Calculated properties

## SiGe3C2O4 in C2, monoclinic
rSCAN results
remark: doubtful: it includes the strain energy of another functional's geometry
formation energy: -1.0 eV per atom

## Fe2CoCu in Pmmm, orthorhombic
PET-OMat-S (machine-learned potential) results
remark: without LO-TO splitting
highest zone-center phonon frequency: 279 cm⁻¹

## AlGa5NP2As3 in Cm, monoclinic
GFN1-xTB (tight binding) results
energy of mixing from Ga6NP2As3 and Al6NP2As3 in the Cm structure: -28.96 meV/atom

## CoNiSi4(11-20) slab in R-3m, rhombohedral, d_slab = 5.6 Å
DFT-LDA results
surface energy: 1.9 J/m²

## InBPAs in P3m1, trigonal, neutral arsenic antisite on the phosphorus site, 36-atom host supercell, chemical potentials taken from the elemental phases
DFT (PBEsol) results
formation energy: 0.5 eV

## Ga6TeSe5 in Cm, monoclinic, free-standing 2D crystal, N = 2 layers
r2SCAN+D3(BJ) results
remark: doubtful
ionization potential: 5.4 eV

## VW in Cmmm, orthorhombic
DFT (PBEsol) results
lattice constant a: 3.069 Å
lattice constant b: 4.398 Å
lattice constant c: 4.264 Å
density: 13.55 g/cm³
mean distance to the nearest neighbour: 2.627 Å
shortest distance between two atoms: 2.627 Å

## Nb2W2S5Se3 in P3m1, trigonal, neutral sulfur antisite on the selenium site (site 2 of 3), simulation box of 48 atoms
r2SCAN+D3(BJ) results
density of states within about 0.4 eV of the Fermi level: 0.337 states/eV per atom

## Y4ScInN6 in Cm
DFT (PBE) results
hole mass (harmonic mean over directions): 0.578 m_e
energy of mixing from Sc5InN6 and Y5InN6 in the C2/m structure: 24.53 meV/atom

## WSTe in P6_3mc, hexagonal, free-standing 2D crystal, 1-layer slab
r2SCAN meta-GGA results
remark: doubtful
electron affinity: 3.0 eV

## orthorhombic-I HfO2 in Pbca, (001) surface, 5.0 Å film
DFT (PBEsol) results
mean distance to the nearest neighbour: 1.993 Å
distance between the film's outermost nuclei: 4.186 Å
shortest distance between two atoms: 1.933 Å

## anti-CdI2-type Ti2O in P-3m1, (10-10) surface, 12.9 Å film
DFT (PBE) results
mean distance to the nearest neighbour: 2.091 Å
distance between the film's outermost nuclei: 11.59 Å
shortest distance between two atoms: 1.999 Å

## WMo3Te8 in Pm, monoclinic
DFT-LDA results
remark: doubtful: it includes the strain energy of another functional's geometry
formation energy: -0.2 eV per atom

## CdSnPBi in R3m, rhombohedral
DFT (PBE) results
lattice constant a: 4.482 Å
lattice constant c: 22.41 Å

## Sc2Al(11-20) slab in P6_3/mmc, hexagonal, d_slab = 9.8 Å
DFT (PBE) results
density of states within about 0.2 eV of the Fermi level: 1.248 states/eV per atom

## CoPtNi(001) slab in P2/m, monoclinic, d_slab = 12.8 Å
EAM (force field) results
surface energy: 2.6 J/m²